r2SCAN+rVV10 predicts that the band of the Hf-Cl stretch of Cl bonded to Hf (mixed with the skeletal bend at Hf bonded to three Cl and three O; skeletal bend at Hf bonded to Cl and six O; one mode per cell) at the reacting site before the step O-HfCl3* + H2O → O-HfCl2(OH)* + HCl (earlier: HfCl4 binds at O-H and loses Cl as HCl) on hydroxyl-terminated monoclinic HfO₂(1̄11) with 2.3 terminal and 2.3 bridged OH per nm² (supercell cross-section 1.3 nm²) has an average interatomic distance in the bonds that stretch of 2.350 Å and a Cartesian force constant of the bonded pair projected onto the bond axis of 12.4 eV/Å².
r2SCAN+rVV10 gives the band of the symmetric Hf-Cl stretch of Cl bonded to Hf (one mode per cell) at the reacting site after the step O-H* + HfCl4 → O-HfCl3* + HCl on dried amorphous SiO2, with strained, exposed Si and 1.4 free OH per nm² (1.5 nm² cell) (remark: one small patch, and a learned potential made the glass; the product may have lower forms) an average interatomic distance in the bonds that stretch of 2.321 Å and a Cartesian force constant of the bonded pair projected onto the bond axis of 15.3 eV/Å².
GGA-PBEsol predicts that the band of the symmetric Si-H stretch of SiH2 bonded to Si (one mode per cell) at the reacting site after the step Si2H6(g) → Si2H5* + H* (at the two atoms of one dimer (bare Si and bare Si)) on bare silicon (001) surface with a 2×1 reconstruction (supercell cross-section 2.4 nm²) (remark: the product may have lower forms) has an average interatomic distance in the bonds that stretch of 1.504 Å.
r2SCAN+rVV10 predicts that the band of the N-H stretch of weakly hydrogen-bonded NH bonded to Hf and Si (one mode per cell) at the reacting site after the step N-H* + Hf(NEtMe)4 → N-Hf(NEtMe)3* + HNEtMe on β-Si₃N₄(0001) with NH₂ and NH coverages of 6.0 and 6.0 nm⁻² (supercell cross-section 1.5 nm²) (remark: the product may have lower forms) has an average interatomic distance in the bonds that stretch of 1.014 Å, a Cartesian force constant of the bonded pair projected onto the bond axis of 41.0 eV/Å² and a hydrogen-to-nitrogen distance in the hydrogen bond of 2.40 Å.